Calculated properties

compound  system  method  remark  initial-state In 1s binding-energy shift (relative to its element's mean in the defect-free film) [eV]  initial-state In 1s binding-energy shift (relative to the same atom without the defect) [eV]
amorphous In-Ga mixed oxide with a molar In-to-Ga ratio of 3:1  In atom (bonded to 5 O; 3.51 Å from the defect) at interstitial H (charge -1; as H on metal; nearest metals In at 1.8 Å, In at 1.9 Å, Ga at 2.8 Å, Ga at 3.2 Å and In at 3.5 Å)  r2SCAN  not checked against measurements; a learned potential made the glass; usually not the lowest form at this charge; without the cell's charged background, about 0.2 eV higher per unit of positive charge; with the core hole its sign may differ  0.27  -0.16